First-principles data

| crystal | system | theory | remark | segregation energy from a substitutional site in bulk Cu (negative if bound) [eV] |
|---|---|---|---|---|
| P at the Σ9 (114)[1-10] symmetric tilt grain boundary in fcc Cu | substituting for Cu 0.6 Å from the boundary plane, one solute atom per 1.08 nm² | r2SCAN meta-GGA | this method missed its lab check | -0.38 |